Calculated properties

[rVV10] rock salt RbI: c33 = 34.3 GPa, c44 = 2.4 GPa, c66 = 2.4 GPa; vs measured: C44 2.9 GPa (rock-salt, single crystal, 300 K)